The (10-10) surface of ZrNi2Si (space group P63/mmc) (3.4 Å film) was studied in r2SCAN, where its surface energy equals 2.72 J/m².